Calculated properties

At the optB88-vdW//rev-vdW-DF2 level, adsorbed (CH3)3CN on the Si-terminated (112) surface of tetragonal WSi2 (A = 1.24 nm²) (remark: not checked against measurements) shows an adlayer energy of formation normalized per adsorbate, 0.8 adsorbates per nm², reference gases CH4, NH3 and H2 of 1.64 eV, an adlayer energy of formation normalized per adsorbate, 1.6 adsorbates per nm², reference gases CH4, NH3 and H2 of 1.66 eV, an adlayer energy of formation normalized per adsorbate, 2.4 adsorbates per nm², reference gases CH4, NH3 and H2 of 1.83 eV, an adlayer energy of formation normalized per adsorbate, 3.2 adsorbates per nm², reference gases CH4, NH3 and H2 of 1.91 eV and an adlayer energy of formation normalized per adsorbate, 4.0 adsorbates per nm², reference gases CH4, NH3 and H2 of 2.33 eV.
According to rev-vdW-DF2, NiSi(111) (Ni/Si termination) with an N,N'-dimethylacetamidinate adlayer (1.16 nm² cell, Me-amd: N,N'-dimethylacetamidinate) (remark: not checked against measurements) has an adlayer energy of formation normalized per adsorbate, 0.9 adsorbates per nm², reference gases CH4, NH3 and H2 of 2.38 eV, an adlayer energy of formation normalized per adsorbate, 1.7 adsorbates per nm², reference gases CH4, NH3 and H2 of 2.53 eV, an adlayer energy of formation normalized per adsorbate, 2.6 adsorbates per nm², reference gases CH4, NH3 and H2 of 2.60 eV and an adlayer energy of formation normalized per adsorbate, 3.5 adsorbates per nm², reference gases CH4, NH3 and H2 of 3.02 eV.
According to rev-vdW-DF2, an adlayer of SiH on Mo(110) (1.12 nm² cell) (remark: the surface itself rearranges) has an average formation energy per adsorbed species at 15.2 per square nanometre, relative to SiH4 and H2 in the gas phase of -0.90 eV.
At the r2SCAN+rVV10//rev-vdW-DF2 level, Si-terminated hexagonal MoSi2(10-11) covered with atomic oxygen (A = 1.07 nm²) (remark: not checked against measurements; the surface itself rearranges; at best metastable in rev-vdW-DF2) shows an average formation energy per adsorbate with respect to O2 gas, 20.6 adsorbates/nm² of -3.73 eV.